* In$_{3}$AlNP$_{3}$ in Amm2: DFT-PBE a 3.959 angstrom, b-axis length 7.969 angstrom, lattice constant c 11.25 angstrom, mass density 4.477 g cm⁻³, mean nearest-neighbor separation 2.295 angstrom, average bond length from Al to its 4 closest atoms 2.353 angstrom
* Li$_{4}$GeS$_{3}$O in Cmc2$_{1}$, Ga at the Ge position (GaGe), 1 in 4: DFT-PBE a 9.633 angstrom, b-axis length 8.816 angstrom, lattice constant c 6.981 angstrom, average distance from the dopant site to its nearest neighbor 1.889 angstrom, volume change per atom -0.234 %
* hcp Li in P6$_{3}$/mmc: DFT-PBE a 3.059 angstrom, lattice constant c 5.008 angstrom; vs measured: a = 3.111 Å (alpha, hcp (Mg type), below 72 K)
* Cu4InGa3O8 in P2/m, Hg substituting for Cu (site 1 of 2), 1 in 8: DFT-r2SCAN a 5.332 angstrom, b-axis length 3.046 angstrom, lattice constant c 11.69 angstrom, average bond length at the dopant site (2 nearest neighbors) 2.158 angstrom, volume change per atom 2.492 %
* BaSi$_{2}$ in P6/mmm, Y at the Ba position (YBa), 1 in 12: DFT-PBEsol a 4.100 angstrom, lattice constant c 4.919 angstrom, average bond length at the dopant site (12 nearest neighbors) 3.316 angstrom, volume change per atom -1.900 %
* Ga$_{4}$NAs$_{3}$ in Cm, Ge at the As position (GeAs) (site 2 of 3), 8.33% Ge: DFT-r2SCAN a 12.64 angstrom, b-axis length 3.767 angstrom, lattice constant c 6.659 angstrom, average bond length at the dopant site (4 nearest neighbors) 2.447 angstrom, volume change per atom -0.038 %
* ordered Mg$_{0.2}$Zn$_{0.8}$O in Cm: DFT-PBE a 10.83 angstrom, b-axis length 3.273 angstrom, lattice constant c 7.995 angstrom
* SrTiO$_{3}$ in R3m: DFT-PBEsol a 5.507 angstrom, lattice constant c 6.752 angstrom
* GaAl3S6 in R3, P substituting for S (site 2 of 2), 16.7% P: DFT-PBE a 6.236 angstrom, lattice constant c 16.51 angstrom, average bond length at the dopant site (4 nearest neighbors) 2.539 angstrom, volume change per atom 2.496 %
* InGa$_{5}$N$_{6}$ in Cm: DFT-PBE a 12.12 angstrom, b-axis length 3.273 angstrom, lattice constant c 7.797 angstrom, mass density 6.090 g cm⁻³, mean nearest-neighbor separation 1.978 angstrom, β (conventional cell) 105.1 °
* NbN, (11$\bar{2}$0)-oriented film, about 9 Å thick: DFT-PBEsol a 2.855 angstrom, b-axis length 5.081 angstrom, mean nearest-neighbor separation 2.142 angstrom, separation of the outermost nuclei along the surface normal 7.159 angstrom
* BeCo in Pm-3m: DFT-PBE a 2.600 angstrom, mass density 6.420 g cm⁻³, mean nearest-neighbor separation 2.252 angstrom, shortest interatomic distance 2.252 angstrom; vs measured: a = 2.606 Å (CsCl type), density 6.307 g/cm³ (X-ray density)